First-principles data

Calculations on CaAu$_{2}$Al$_{2}$ (I4/mmm) with r²SCAN yield an electronic density of states N(E$_{F}$) with SO coupling of 0.43 per eV per atom. With r2SCAN+U, we obtain for Mn$_{2}$OF$_{2}$ (P1) a volume per atom of 12.8 Å³/atom. With r2SCAN+rVV10, we obtain for AgMn$_{2}$InTe$_{4}$ (I$\bar{4}$2m) an electron effective mass in the ab plane of 1.0 m_0 and an effective electron mass in the c direction of 0.51 m_0. With r²SCAN, we obtain for Sr2Pt4Ga3Sb (P-4m2) a real permittivity ε′ at 633 nm of -12 and an imaginary permittivity ε″ at 633 nm of 18. Calculations on Ti$_{3}$PO (Cmcm) with r²SCAN yield a density of states at the Fermi energy of 0.53 per eV per atom. Calculations on CaSF (I4/mmm) with r²SCAN yield a B$_{0}$ of 66 GPa. With r2SCAN+rVV10, we obtain for Fe$_{2}$TaS$_{3}$ (P2$_{1}$/m) an enthalpy of formation of -0.68 eV/atom. Calculations on YPd$_{5}$Ge (P4/mmm) with r²SCAN yield a volume per atom of 16.8 Å³/atom.